Calculated properties

Ca5Ti4O13 in the Ruddlesden-Popper structure, stress-free, space group Cmc21; r²SCAN+rVV10 (remark: not checked against measurements); effective coordination number of Ti 6; largest displacement of Ti from its ideal site 0.12 Å; largest displacement of O from its ideal site 0.47 Å